Relaxed structures from a DFT study of interstitial O near the interface of Si2N2O on Si(001)

They can include metastable forms and reference structures, such as a clean host or a free molecule. Learned potentials proposed many of the starting structures, and made any amorphous part.

A periodic cell (H8N50O26Si161, charge +1, net moment 1 μB), relaxed in r2SCAN:
245
Lattice="11.5491 0 0 0 11.5491 0 -0.0578 0.2343 28.0609" pbc="T T T"
O 7.363 7.454 0.083
N 11.402 0.143 0.209
Si 9.559 3.915 0.639
Si 6.609 11.45 0.741
Si 5.908 7.608 0.847
N 3.897 3.046 0.91
Si 1.363 7.674 0.878
Si 9.761 0.062 1.012
Si 1.449 0.21 0.954
Si 10.482 7.763 1
Si 5.473 3.643 1.143
Si 2.304 3.724 1.191
Si 9.645 5.821 2.083
Si 5.992 9.592 2.126
Si 1.939 9.679 2.075
Si 9.641 2.059 2.233
Si 1.915 5.808 2.235
Si 6.041 1.706 2.28
Si 5.708 5.721 2.252
Si 9.796 9.629 2.274
Si 1.788 1.899 2.554
Si 3.937 9.677 3.406
Si 3.951 1.788 3.548
Si 7.727 5.799 3.505
Si 11.515 5.693 3.567
Si 3.826 5.813 3.62
Si 7.829 9.569 3.59
Si 0.13 9.675 3.638
Si 7.836 1.902 3.696
Si 11.421 1.96 3.776
Si 3.884 3.8 4.869
Si 7.738 3.898 4.929
Si 0.028 7.681 4.915
Si 3.878 7.783 4.891
Si 7.74 7.671 4.957
Si 0.011 11.547 5.049
Si 3.904 11.494 4.953
Si 7.795 11.497 4.984
Si 11.526 3.891 5.055
Si 1.977 3.845 6.271
Si 5.791 3.888 6.251
Si 1.957 7.729 6.276
Si 5.788 7.737 6.287
Si 9.662 7.705 6.319
Si 5.829 11.544 6.295
Si 1.976 11.566 6.321
Si 9.602 3.9 6.359
Si 9.653 11.521 6.398
Si 5.791 1.967 7.616
Si 1.969 5.78 7.618
Si 5.768 5.794 7.641
Si 1.951 1.955 7.66
Si 9.621 1.956 7.68
Si 9.63 5.803 7.71
Si 1.931 9.644 7.67
Si 9.636 9.611 7.73
Si 5.796 9.655 7.675
Si 0.012 1.978 9.008
Si 3.875 2.001 8.995
Si 7.687 1.986 9.01
Si 0.046 5.772 8.998
Si 3.852 5.79 9.015
Si 7.68 5.802 9.027
Si 3.861 9.684 9.027
Si 0.026 9.653 9.054
Si 7.691 9.675 9.059
Si 0.028 7.691 10.344
Si 3.843 7.73 10.335
Si 3.85 0.107 10.36
Si 7.675 0.096 10.387
Si 0.011 3.877 10.408
Si 3.832 3.885 10.418
Si 7.679 3.88 10.411
Si 7.668 7.732 10.359
Si 0 11.623 10.371
Si 9.624 7.715 11.644
Si 9.616 0.105 11.718
Si 1.928 0.166 11.721
Si 5.743 7.714 11.701
Si 1.937 7.751 11.704
Si 5.746 0.133 11.752
Si 1.908 3.897 11.818
Si 5.749 3.879 11.786
Si 9.62 3.889 11.765
Si 1.902 9.747 12.945
Si 5.706 9.685 12.949
Si 9.608 9.659 12.933
Si 5.759 5.815 13.107
Si 1.922 5.87 13.119
Si 9.565 5.854 13.063
Si 5.727 2.013 13.242
Si 9.646 1.983 13.175
Si 1.891 2.001 13.258
Si 7.652 9.557 14.201
Si 3.79 9.73 14.297
Si -0.021 9.867 14.254
Si 11.48 6.021 14.381
Si 7.724 1.952 14.536
Si 3.861 5.827 14.492
Si 7.67 5.778 14.485
Si 3.794 2.007 14.692
Si 11.507 2.065 14.679
Si 11.478 8.047 15.635
Si 7.63 11.382 15.594
Si 3.78 7.849 15.673
Si 7.548 7.767 15.723
Si -0.033 4.22 15.835
Si 7.797 3.894 15.932
Si 3.802 11.462 15.875
Si 11.404 11.531 15.924
Si 3.815 4.036 16.055
Si 9.499 8.281 16.878
Si 5.822 10.707 16.913
Si 1.841 7.962 16.988
Si 5.609 8.189 17.074
Si 1.8 4.712 17.242
Si 1.817 11.14 17.189
Si 9.328 11.158 17.177
Si 5.864 3.679 17.26
Si 9.715 4.449 17.335
N 1.69 6.399 17.903
N 1.871 9.507 17.947
O 9.22 1.042 18.018
N 9.05 9.63 18.05
N 6.015 2.207 18.304
H 10.054 3.41 18.335
O 1.532 3.57 18.412
Si 9.7 6.644 18.417
O 5.24 7.26 18.425
N 1.942 0.697 18.523
N 6.229 4.696 18.674
Si 6.104 0.507 18.755
N 8.2 7.2 19.081
Si 1.681 2.229 19.295
Si 5.433 5.996 19.446
Si 8.772 1.457 19.512
Si 1.076 6.742 19.494
N 10.982 7.19 19.523
Si 8.243 8.894 19.488
Si 6.555 3.267 19.564
N 4.807 11.251 19.637
Si 3.271 0.389 19.708
Si 1.611 9.553 19.66
N 7.431 0.484 19.913
H 7.86 6.704 19.899
N 3.281 2.094 19.971
N 8.16 3.017 20.006
N 4.023 5.15 20.049
O 6.759 9.427 19.955
O 0.039 9.741 20.029
N 2.085 7.996 20.276
O 10.012 1.088 20.486
N 1.244 5.455 20.527
N 2.434 10.728 20.609
N 0.614 2.538 20.683
Si 4.012 3.448 20.66
Si 10.807 8.47 20.696
O 6.203 6.511 20.83
Si 5.473 10.073 20.804
O 5.593 3.14 20.902
N 9.188 8.834 20.936
Si 2.831 5.562 21.184
Si 0.88 4.076 21.369
N 4.677 8.641 21.447
Si 7.452 0.363 21.644
Si 10.786 2.002 21.575
Si 8.396 3.281 21.716
O 10.025 3.475 21.718
N 2.747 3.913 21.772
Si 3.019 8.197 21.784
Si 5.875 7.509 22.106
O 11.491 8.173 22.138
N 5.967 11.216 22.054
H 7.692 4.477 22.157
Si 2.36 10.867 22.296
N 8.677 11 22.379
N 8.003 1.798 22.533
N 2.97 6.618 22.485
Si 8.667 9.313 22.497
O 3.577 0.242 22.717
N 7.118 8.554 22.72
O 1.061 11.583 22.882
N 0.643 4.294 23.045
N 2.512 9.32 22.956
N 10.712 1.461 23.242
Si 5.061 0.413 23.299
Si 2.188 3.737 23.403
Si 9.101 0.735 23.457
N 5.357 6.466 23.456
N 5.066 2.116 23.599
H 5.929 2.642 23.566
H 6.733 8.893 23.603
Si 11.082 7.972 23.712
O 7.893 6.156 23.819
N 10.566 6.385 23.889
N 9.725 9.076 23.905
Si 0.765 1.199 24.002
N 2.211 2.2 24.049
Si 3.771 6.073 23.967
N 3.479 4.385 24.286
Si 11.275 4.836 24.407
Si 3.82 2.695 24.638
Si 6.506 6.023 24.612
Si 2.132 9.362 24.629
Si 9.191 5.948 24.738
N 0.871 8.177 24.801
N 9.66 4.335 24.911
H 1.693 10.682 24.932
N 5.298 11.405 24.895
N 8.525 11.554 24.943
H 5.078 10.463 25.195
O 6.505 4.532 25.277
Si 9.232 10.011 25.28
N 3.234 6.807 25.403
O 0.64 0.682 25.53
O 0.103 3.224 25.482
N 0.736 5.494 25.711
O 3.405 9.316 25.727
Si 1.51 6.947 25.826
O 6.411 7.173 25.767
Si 5.453 1.01 26.15
O 8.095 9.208 26.133
N 6.904 1.961 26.168
N 4.169 2.174 26.216
O 8.912 6.7 26.174
Si 9.922 3.382 26.331
O 10.457 10.446 26.271
Si 8.282 0.959 26.426
N 9.82 1.665 26.426
Si 11.015 0.422 26.584
Si 6.96 3.646 26.611
Si 7.713 7.709 26.581
Si 3.531 7.965 26.647
Si 0.679 4.139 26.731
N 8.475 3.845 27.318
N 1.966 7.652 27.355
N 1.993 3.605 27.545
O 5.489 11.701 27.545
Si 3.196 2.401 27.587
N 10.864 4.079 27.689
O 5.899 4.185 27.687
H 10.014 8.133 27.651
O 4.685 8.024 27.756
O 2.536 0.925 27.916
N 8.18 0.235 28.057

A periodic cell (H8N50O26Si161, charge -1, net moment 1 μB), relaxed in r2SCAN:
245
Lattice="11.5491 0 0 0 11.5491 0 -0.0578 0.2343 28.0609" pbc="T T T"
O 7.325 7.524 0.111
N 11.374 0.152 0.184
N 3.631 3.336 0.518
Si 9.566 3.831 0.607
Si 6.565 11.476 0.666
Si 1.43 0.338 0.89
Si 5.868 7.63 0.874
Si 1.381 7.758 0.903
Si 9.735 0.07 0.981
Si 5.241 3.709 0.983
Si 10.494 7.772 1.001
Si 2.151 4.044 1.18
Si 9.678 5.795 2.045
Si 1.924 9.801 2.045
Si 5.877 1.786 2.149
Si 5.959 9.645 2.107
Si 9.584 2.048 2.239
Si 5.663 5.72 2.227
Si 9.778 9.644 2.255
Si 1.719 2.095 2.426
Si 1.974 5.996 2.394
Si 7.722 5.798 3.447
Si 3.914 9.748 3.394
Si 3.852 1.893 3.493
Si 7.697 1.956 3.601
Si 11.509 5.76 3.591
Si 7.803 9.602 3.562
Si 0.117 9.734 3.615
Si 11.401 2.019 3.743
Si 3.88 5.919 3.707
Si 3.865 3.865 4.875
Si 7.711 3.919 4.898
Si 0.015 7.749 4.917
Si 7.727 7.688 4.914
Si 3.906 7.886 4.931
Si 3.861 11.583 4.903
Si 7.739 11.555 4.924
Si -0.003 0.058 5.02
Si 11.511 3.934 5.048
Si 5.78 3.921 6.249
Si 1.956 0.058 6.306
Si 1.959 3.879 6.274
Si 9.577 3.921 6.339
Si 9.641 7.744 6.303
Si 1.955 7.771 6.274
Si 5.812 7.791 6.304
Si 5.793 11.597 6.264
Si 9.616 11.578 6.346
Si 5.789 1.998 7.614
Si 1.964 5.814 7.615
Si 5.765 5.828 7.637
Si 1.947 1.985 7.658
Si 9.609 1.984 7.671
Si 9.615 5.83 7.69
Si 1.929 9.684 7.661
Si 5.798 9.711 7.67
Si 9.612 9.664 7.698
Si 0.006 1.992 9.002
Si 3.874 2.014 8.997
Si 7.683 1.999 9.017
Si 0.036 5.79 8.985
Si 3.85 5.807 9.014
Si 7.677 5.823 9.029
Si 0.013 9.68 9.03
Si 3.86 9.704 9.022
Si 7.69 9.713 9.062
Si 0.028 7.711 10.328
Si 3.849 7.745 10.334
Si 0.007 0.086 10.369
Si 3.86 0.116 10.367
Si 7.683 0.113 10.41
Si 0.015 3.891 10.402
Si 3.839 3.896 10.419
Si 7.682 3.895 10.416
Si 7.668 7.755 10.36
Si 9.634 7.721 11.64
Si 9.635 0.101 11.73
Si 1.936 0.159 11.727
Si 5.743 7.718 11.711
Si 1.939 7.752 11.698
Si 5.749 0.123 11.775
Si 1.914 3.893 11.819
Si 5.754 3.876 11.797
Si 9.631 3.888 11.766
Si 9.637 9.651 12.947
Si 1.92 9.738 12.955
Si 5.712 9.672 12.986
Si 5.764 5.811 13.12
Si 1.939 5.867 13.119
Si 9.588 5.853 13.061
Si 9.671 1.977 13.179
Si 1.907 1.993 13.266
Si 5.736 2.005 13.258
Si 7.682 9.537 14.21
Si 3.788 9.7 14.339
Si 0.01 9.83 14.28
Si 11.505 5.991 14.39
Si 7.748 1.933 14.532
Si 3.867 5.802 14.516
Si 7.692 5.77 14.476
Si -0.021 2.041 14.692
Si 3.805 1.987 14.715
Si 7.663 11.362 15.598
Si 7.605 7.745 15.736
Si 3.787 7.809 15.72
Si -0.021 8 15.661
Si 0.008 4.19 15.848
Si 7.83 3.881 15.909
Si 3.802 11.441 15.912
Si 11.437 11.498 15.941
Si 3.821 4.007 16.092
Si 9.561 8.221 16.914
Si 5.848 10.689 16.903
Si 1.855 7.879 17.073
Si 5.657 8.171 17.07
Si 5.907 3.666 17.24
Si 9.363 11.117 17.181
Si 9.743 4.414 17.324
Si 1.806 4.648 17.324
Si 1.822 11.115 17.261
O 9.276 1.004 18.007
N 1.687 6.317 17.995
N 1.886 9.455 17.969
N 9.1 9.584 18.054
N 6.089 2.19 18.26
H 10.084 3.34 18.279
O 5.33 7.251 18.424
O 1.498 3.489 18.455
Si 9.767 6.576 18.467
N 1.918 0.663 18.597
N 6.335 4.689 18.625
Si 6.146 0.491 18.737
N 8.251 7.146 19.078
Si 1.719 2.212 19.427
Si 5.515 5.966 19.432
Si 8.847 1.448 19.504
Si 6.654 3.255 19.513
Si 8.288 8.839 19.49
N 11.016 7.037 19.632
N 4.839 11.196 19.588
Si 3.301 0.337 19.715
Si 1.118 6.562 19.659
Si 1.626 9.463 19.682
N 7.487 0.471 19.876
N 3.374 2.045 19.945
H 7.907 6.666 19.906
O 6.802 9.391 19.901
N 8.248 3.008 19.981
N 4.125 5.117 19.975
O 0.044 9.642 20.02
N 2.088 7.92 20.31
O 10.128 1.147 20.44
N 2.483 10.636 20.602
Si 4.121 3.394 20.666
N 1.368 5.286 20.685
Si 10.834 8.381 20.734
O 5.715 3.102 20.841
O 6.272 6.467 20.839
Si 5.498 9.996 20.75
N 0.8 2.496 20.923
N 9.208 8.752 20.952
Si 3 5.455 21.212
N 4.705 8.571 21.402
Si 7.464 0.321 21.599
Si 10.853 2.043 21.599
Si 8.425 3.245 21.714
O 10.035 3.46 21.798
Si 1.323 3.935 21.787
Si 3.056 8.116 21.786
N 3.055 3.867 21.858
N 5.98 11.15 21.977
Si 5.868 7.433 22.124
H 7.693 4.426 22.157
O -0.035 8.171 22.189
Si 2.385 10.771 22.287
N 8.676 10.947 22.333
N 8.01 1.745 22.491
N 3.033 6.57 22.476
Si 8.656 9.266 22.495
O 3.57 0.195 22.694
N 7.089 8.537 22.703
O 1.039 11.395 22.863
N 2.591 9.243 22.968
Si 5.082 0.36 23.208
N 10.717 1.357 23.195
N 0.835 4.4 23.329
Si 9.114 0.682 23.405
N 5.08 2.065 23.389
H 5.951 2.574 23.471
N 5.316 6.373 23.476
H 6.638 9.019 23.483
Si 11.082 8.003 23.756
Si 0.754 1.05 23.933
O 7.859 6.242 23.87
N 9.703 9.076 23.919
N 2.128 2.081 24.035
Si 3.692 5.925 23.98
N 10.525 6.441 23.964
Si 3.776 2.63 24.343
N 3.366 4.295 24.419
Si 11.173 4.873 24.433
Si 6.469 5.993 24.634
Si 2.212 9.328 24.633
Si 1.634 3.582 24.758
Si 9.14 6.016 24.806
N 0.869 8.223 24.841
N 5.386 11.367 24.793
H 1.892 10.69 24.925
N 8.513 11.538 24.902
N 9.561 4.405 24.961
H 5.225 10.416 25.097
O -0.046 3.227 25.171
O 6.547 4.495 25.248
Si 9.165 9.995 25.279
N 3.151 6.744 25.409
O 0.562 0.549 25.469
O 3.486 9.239 25.723
O 6.332 7.11 25.829
N 0.579 5.536 25.914
Si 1.443 6.955 25.867
Si 5.456 0.985 26.046
N 4.188 2.098 25.995
N 6.907 1.945 26.119
O 7.971 9.219 26.086
O 8.864 6.76 26.243
Si 10.012 3.353 26.26
O 10.348 10.403 26.336
Si 8.28 0.961 26.373
N 9.82 1.642 26.365
N 1.928 3.382 26.496
Si 10.97 0.376 26.556
Si 6.99 3.619 26.579
Si 7.624 7.731 26.596
Si 3.525 7.89 26.643
Si 3.1 2.475 27.245
N 8.498 3.794 27.305
Si 0.872 4.447 27.278
N 1.958 7.669 27.385
O 5.488 11.662 27.446
O 5.921 4.189 27.638
N 10.892 3.885 27.685
H 10.034 8.15 27.653
O 4.645 7.965 27.789
O 2.505 1.04 27.853
N 8.157 0.259 28.031

A periodic cell (H8N50O26Si161, charge -1, net moment 1 μB), relaxed in r2SCAN:
245
Lattice="11.5491 0 0 0 11.5491 0 -0.0578 0.2343 28.0609" pbc="T T T"
O 7.333 7.464 0.072
N 11.352 0.236 0.164
Si 9.547 3.933 0.685
Si 6.579 11.495 0.719
Si 1.412 0.319 0.894
N 3.903 3.023 0.894
Si 5.893 7.599 0.88
Si 1.372 7.72 0.896
Si 9.727 0.091 0.995
Si 10.498 7.784 0.992
Si 5.458 3.655 1.176
Si 2.366 3.808 1.256
Si 1.934 9.765 2.014
Si 9.677 5.85 2.089
Si 5.984 9.621 2.094
Si 9.628 2.064 2.238
Si 9.786 9.655 2.245
Si 6.037 1.719 2.284
Si 5.717 5.725 2.286
Si 1.956 5.878 2.28
Si 1.785 1.95 2.532
Si 3.929 9.714 3.378
Si 7.748 5.808 3.51
Si 3.943 1.819 3.551
Si -0.008 5.723 3.58
Si 7.825 9.585 3.567
Si 0.133 9.713 3.604
Si 7.827 1.92 3.705
Si 3.851 5.856 3.671
Si 11.425 1.986 3.768
Si 3.891 3.82 4.883
Si 7.751 3.909 4.937
Si 0.041 7.722 4.904
Si 7.751 7.692 4.948
Si 3.895 7.837 4.9
Si 3.906 11.514 4.942
Si 7.799 11.504 4.974
Si 0.011 11.569 5.033
Si 11.533 3.907 5.051
Si 1.98 3.857 6.277
Si 5.8 3.901 6.259
Si 9.675 7.724 6.312
Si 1.968 7.751 6.274
Si 5.805 7.759 6.293
Si 1.978 11.577 6.313
Si 5.835 11.555 6.289
Si 9.614 3.909 6.365
Si 9.659 11.529 6.391
Si 5.804 1.971 7.614
Si 1.978 5.795 7.612
Si 5.779 5.808 7.638
Si 1.96 1.961 7.658
Si 9.633 1.959 7.678
Si 9.641 5.817 7.702
Si 9.643 9.621 7.724
Si 1.942 9.658 7.665
Si 5.81 9.668 7.676
Si 0.024 1.973 9.01
Si 3.887 1.996 8.995
Si 7.698 1.98 9.014
Si 0.056 5.779 8.996
Si 3.861 5.791 9.013
Si 7.692 5.807 9.025
Si 0.037 9.655 9.05
Si 3.872 9.684 9.026
Si 7.704 9.677 9.062
Si 0.042 7.692 10.345
Si 3.856 7.726 10.337
Si 3.865 0.1 10.365
Si 7.689 0.089 10.398
Si 0.027 3.876 10.406
Si 3.845 3.88 10.417
Si 7.693 3.878 10.411
Si 7.678 7.73 10.365
Si 0.018 11.618 10.376
Si 9.639 7.706 11.643
Si 1.945 0.151 11.726
Si 1.951 7.739 11.706
Si 5.751 7.701 11.705
Si 9.635 11.639 11.72
Si 5.759 0.115 11.76
Si 1.923 3.883 11.815
Si 5.763 3.863 11.783
Si 9.636 3.875 11.76
Si 9.63 9.643 12.938
Si 1.92 9.731 12.953
Si 5.715 9.663 12.966
Si 5.77 5.795 13.109
Si 9.587 5.839 13.058
Si 1.94 5.853 13.118
Si 5.74 1.996 13.244
Si 9.669 1.967 13.171
Si 1.906 1.985 13.261
Si 7.673 9.533 14.2
Si 3.798 9.696 14.319
Si -0.001 9.829 14.264
Si 11.501 5.986 14.382
Si 7.745 1.93 14.527
Si 3.873 5.796 14.499
Si 7.691 5.76 14.475
Si -0.026 2.037 14.686
Si 3.809 1.984 14.699
Si 11.509 8.002 15.644
Si 7.654 11.36 15.587
Si 7.59 7.74 15.724
Si 3.792 7.806 15.695
Si -0.008 4.185 15.838
Si 7.826 3.873 15.912
Si 3.809 11.44 15.887
Si 11.425 11.494 15.928
Si 3.816 4.006 16.067
Si 9.539 8.229 16.897
Si 5.843 10.679 16.89
Si 1.853 7.89 17.018
Si 5.646 8.17 17.057
Si 5.889 3.659 17.217
Si 1.826 11.102 17.203
Si 9.349 11.116 17.164
Si 9.736 4.419 17.327
Si 1.803 4.66 17.274
N 1.896 9.454 17.943
O 9.242 1 18.007
N 1.679 6.336 17.958
N 9.076 9.592 18.057
N 6.046 2.18 18.261
H 10.075 3.363 18.308
O 1.512 3.505 18.43
O 5.313 7.258 18.429
Si 9.741 6.596 18.452
N 1.923 0.644 18.557
N 6.291 4.678 18.626
Si 6.121 0.482 18.72
N 8.234 7.161 19.099
Si 1.705 2.19 19.34
Si 5.494 5.968 19.416
Si 8.798 1.435 19.49
Si 6.594 3.244 19.508
Si 8.27 8.857 19.483
Si 1.095 6.622 19.583
N 10.999 7.101 19.611
Si 1.626 9.482 19.642
N 4.829 11.202 19.606
Si 3.29 0.339 19.69
N 7.443 0.469 19.89
N 3.335 2.043 19.936
H 7.901 6.677 19.927
N 8.195 2.996 19.965
N 4.097 5.133 19.99
O 6.791 9.394 19.96
O 0.048 9.694 19.986
N 2.078 7.941 20.297
O 10.056 1.114 20.458
Si 4.064 3.405 20.647
N 1.317 5.344 20.615
N 2.483 10.639 20.584
Si 10.826 8.447 20.703
N 0.722 2.487 20.808
O 5.655 3.099 20.849
O 6.254 6.457 20.834
Si 5.476 10.016 20.767
N 9.203 8.805 20.95
Si 2.943 5.476 21.184
N 4.698 8.57 21.412
Si 7.424 0.348 21.61
Si 10.806 2.039 21.56
Si 1.221 3.948 21.565
Si 8.384 3.256 21.675
O 9.996 3.461 21.754
N 2.936 3.875 21.803
Si 3.04 8.125 21.772
N 5.954 11.161 22.028
H 7.663 4.445 22.108
Si 5.865 7.432 22.101
O -0.032 8.279 22.172
Si 2.385 10.765 22.258
N 8.64 10.983 22.35
N 7.977 1.78 22.502
N 2.967 6.57 22.475
Si 8.635 9.301 22.486
O 3.552 0.195 22.694
N 7.116 8.473 22.747
O 1.001 11.349 22.811
N 2.608 9.251 22.968
N 0.637 4.314 23.148
N 10.717 1.4 23.193
Si 5.046 0.376 23.253
Si 9.083 0.724 23.408
N 5.289 6.346 23.45
N 5.053 2.091 23.471
H 5.933 2.589 23.525
H 6.718 8.835 23.616
Si 11.066 8.138 23.728
O 7.844 6.054 23.846
N 10.453 6.562 23.848
Si 0.743 0.988 23.886
N 2.152 2.025 23.922
N 9.686 9.165 23.925
Si 3.662 5.965 23.962
Si 1.671 3.596 24.273
Si 11.233 5.129 24.275
Si 3.758 2.629 24.435
N 3.244 4.301 24.421
Si 6.436 5.977 24.616
Si 2.236 9.384 24.627
Si 9.144 5.997 24.762
N 0.85 8.314 24.83
N 9.792 4.41 24.941
H 1.977 10.771 24.878
N 5.281 11.435 24.875
N 8.473 11.604 24.913
H 5.103 10.49 25.194
O 6.428 4.504 25.292
Si 9.138 10.065 25.292
O 0.519 0.552 25.426
N 3.161 6.809 25.368
O 0.641 3.225 25.53
N 0.613 5.625 25.699
O 6.36 7.155 25.745
Si 1.463 7.044 25.829
O 3.471 9.284 25.759
Si 5.379 1.054 26.131
N 4.097 2.216 26.102
O 7.977 9.233 26.086
N 6.847 1.998 26.164
O 8.865 6.748 26.175
N 9.789 1.763 26.319
O 10.307 10.495 26.345
Si 8.244 1.017 26.386
Si 9.757 3.469 26.377
Si 10.947 0.465 26.553
Si 6.87 3.662 26.64
Si 7.636 7.736 26.57
Si 3.533 7.911 26.653
Si 0.676 4.29 26.784
N 8.395 3.92 27.337
N 1.957 7.669 27.36
Si 3.154 2.553 27.504
O 5.432 11.761 27.535
N 2.043 3.891 27.597
N 10.815 4.064 27.628
H 10.025 8.133 27.64
O 5.841 4.243 27.708
O 2.396 1.109 27.788
O 4.672 7.927 27.771
N 8.155 0.306 28.011

A periodic cell (H8N50O26Si161, charge -2), relaxed in r2SCAN:
245
Lattice="11.5491 0 0 0 11.5491 0 -0.0578 0.2343 28.0609" pbc="T T T"
O 7.327 7.464 0.069
N 11.346 0.24 0.162
Si 9.54 3.937 0.691
Si 6.574 11.5 0.726
Si 1.407 0.321 0.896
N 3.899 3.02 0.882
Si 5.888 7.602 0.884
Si 1.364 7.721 0.898
Si 9.721 0.095 1
Si 10.498 7.785 0.991
Si 5.452 3.655 1.176
Si 2.366 3.811 1.258
Si 1.929 9.768 2.011
Si 9.677 5.854 2.086
Si 5.978 9.625 2.093
Si 9.627 2.069 2.238
Si 9.779 9.655 2.243
Si 6.032 1.724 2.287
Si 5.713 5.725 2.285
Si 1.952 5.88 2.277
Si 1.784 1.954 2.53
Si 3.924 9.717 3.373
Si 7.746 5.813 3.503
Si 3.939 1.826 3.556
Si 11.538 5.731 3.577
Si 7.821 9.591 3.564
Si 0.128 9.714 3.602
Si 7.825 1.926 3.704
Si 3.846 5.86 3.67
Si 11.424 1.986 3.764
Si 3.885 3.826 4.888
Si 7.747 3.916 4.935
Si 0.037 7.725 4.907
Si 7.746 7.696 4.947
Si 3.892 7.843 4.901
Si 3.903 11.516 4.941
Si 11.53 3.91 5.047
Si 7.794 11.509 4.974
Si 0.008 11.571 5.033
Si 1.973 3.865 6.281
Si 5.798 3.906 6.261
Si 9.671 7.731 6.311
Si 1.965 7.757 6.275
Si 5.802 7.764 6.293
Si 1.975 11.582 6.313
Si 5.83 11.562 6.289
Si 9.612 3.914 6.363
Si 9.655 11.535 6.389
Si 5.798 1.975 7.614
Si 1.971 5.803 7.613
Si 5.777 5.815 7.636
Si 1.954 1.967 7.657
Si 9.63 1.964 7.676
Si 9.637 5.824 7.698
Si 9.636 9.625 7.718
Si 1.94 9.664 7.663
Si 5.804 9.672 7.673
Si 0.019 1.981 9.013
Si 3.882 2.003 8.995
Si 7.695 1.986 9.014
Si 0.05 5.789 8.997
Si 3.856 5.797 9.013
Si 7.688 5.812 9.023
Si 0.031 9.664 9.045
Si 3.869 9.69 9.025
Si 7.699 9.682 9.058
Si 0.035 7.704 10.347
Si 3.85 7.733 10.337
Si 3.859 0.105 10.364
Si 7.683 0.093 10.397
Si 0.021 3.885 10.408
Si 3.839 3.885 10.418
Si 7.689 3.885 10.411
Si 7.673 7.736 10.364
Si 0.013 11.624 10.377
Si 9.632 7.716 11.645
Si 9.628 0.098 11.717
Si 1.94 0.161 11.725
Si 1.945 7.748 11.705
Si 5.746 7.707 11.703
Si 5.755 0.123 11.754
Si 1.918 3.891 11.812
Si 5.758 3.869 11.779
Si 9.631 3.882 11.758
Si 9.621 9.652 12.939
Si 1.914 9.741 12.952
Si 5.709 9.671 12.963
Si 5.763 5.801 13.107
Si 9.582 5.846 13.058
Si 1.935 5.859 13.115
Si 5.733 2.002 13.238
Si 9.662 1.975 13.169
Si 1.899 1.994 13.259
Si 7.664 9.544 14.204
Si 3.792 9.705 14.32
Si -0.007 9.836 14.264
Si 11.499 5.991 14.382
Si 7.736 1.94 14.527
Si 3.867 5.804 14.5
Si 7.684 5.769 14.476
Si 3.804 1.994 14.7
Si 11.515 2.045 14.688
Si 11.502 8.006 15.641
Si 7.645 11.373 15.588
Si 7.582 7.749 15.724
Si 3.786 7.814 15.695
Si -0.012 4.188 15.838
Si 7.82 3.882 15.911
Si 3.802 11.452 15.887
Si 11.417 11.501 15.928
Si 3.808 4.014 16.066
Si 9.534 8.238 16.894
Si 5.834 10.686 16.887
Si 1.846 7.897 17.015
Si 5.639 8.181 17.056
Si 5.881 3.664 17.21
Si 1.819 11.11 17.2
Si 9.342 11.123 17.159
Si 9.73 4.432 17.321
Si 1.799 4.669 17.268
N 1.889 9.463 17.945
O 9.236 1.006 18.009
N 1.672 6.345 17.961
N 9.066 9.601 18.059
N 6.038 2.186 18.263
H 10.061 3.379 18.311
O 1.512 3.518 18.434
Si 9.733 6.606 18.448
O 5.306 7.265 18.43
N 1.915 0.652 18.559
N 6.284 4.683 18.626
Si 6.113 0.487 18.717
N 8.227 7.169 19.101
Si 1.7 2.198 19.337
Si 5.488 5.974 19.413
Si 8.79 1.441 19.49
Si 6.586 3.25 19.506
Si 8.263 8.865 19.48
Si 1.086 6.631 19.581
N 10.992 7.11 19.613
Si 1.619 9.49 19.641
N 4.821 11.21 19.61
Si 3.282 0.346 19.689
N 7.435 0.474 19.892
N 3.328 2.049 19.938
H 7.898 6.685 19.93
N 8.185 3.001 19.967
N 4.09 5.14 19.989
O 6.785 9.399 19.968
O 0.042 9.704 19.992
N 2.071 7.949 20.299
O 10.047 1.121 20.46
Si 4.057 3.412 20.645
N 1.309 5.354 20.617
N 2.477 10.646 20.586
Si 10.819 8.454 20.703
N 0.713 2.496 20.807
O 6.246 6.463 20.834
Si 5.468 10.024 20.767
O 5.648 3.108 20.85
N 9.196 8.813 20.95
Si 2.935 5.484 21.181
N 4.691 8.578 21.415
Si 7.417 0.353 21.609
Si 10.799 2.047 21.559
Si 1.214 3.956 21.563
Si 8.375 3.261 21.674
O 9.987 3.467 21.756
N 2.928 3.883 21.801
Si 3.033 8.132 21.772
N 5.947 11.166 22.03
H 7.654 4.449 22.109
Si 5.858 7.438 22.1
O -0.04 8.286 22.173
Si 2.377 10.77 22.259
N 8.634 10.989 22.35
N 7.969 1.786 22.504
N 2.961 6.577 22.474
Si 8.629 9.307 22.486
O 3.546 0.197 22.699
N 7.111 8.475 22.75
O 0.994 11.355 22.812
N 2.598 9.256 22.968
N 0.631 4.321 23.147
N 10.709 1.407 23.192
Si 5.04 0.381 23.255
Si 9.075 0.73 23.409
N 5.284 6.352 23.448
N 5.045 2.096 23.468
H 5.926 2.591 23.528
H 6.725 8.818 23.631
Si 11.059 8.142 23.729
O 7.838 6.054 23.842
N 10.447 6.566 23.847
Si 0.735 0.996 23.886
N 2.145 2.032 23.919
N 9.679 9.17 23.924
Si 3.656 5.971 23.96
Si 1.665 3.602 24.272
Si 11.228 5.134 24.277
Si 3.751 2.632 24.434
N 3.239 4.306 24.418
Si 6.43 5.981 24.614
Si 2.229 9.388 24.628
Si 9.137 6 24.759
N 0.843 8.317 24.83
N 9.786 4.414 24.939
H 1.967 10.774 24.879
N 5.277 11.44 24.876
N 8.465 11.609 24.912
H 5.102 10.495 25.194
O 6.42 4.509 25.289
Si 9.132 10.07 25.292
O 0.512 0.559 25.425
N 3.156 6.815 25.365
O 0.635 3.233 25.527
N 0.607 5.63 25.7
O 6.357 7.162 25.738
Si 1.459 7.048 25.831
O 3.466 9.287 25.755
Si 5.373 1.059 26.134
N 4.089 2.218 26.098
O 7.971 9.237 26.084
N 6.84 2.004 26.159
O 8.859 6.753 26.17
N 9.782 1.768 26.312
O 10.303 10.501 26.339
Si 8.237 1.022 26.388
Si 9.749 3.474 26.377
Si 10.94 0.472 26.555
Si 6.863 3.667 26.639
Si 7.631 7.74 26.57
Si 3.529 7.916 26.654
Si 0.668 4.294 26.787
N 8.388 3.925 27.334
N 1.955 7.673 27.359
Si 3.145 2.554 27.501
O 5.428 11.769 27.536
N 2.036 3.894 27.595
N 10.806 4.066 27.624
H 10.014 8.141 27.642
O 5.833 4.246 27.705
O 2.385 1.11 27.78
O 4.673 7.933 27.764
N 8.15 0.312 28.008
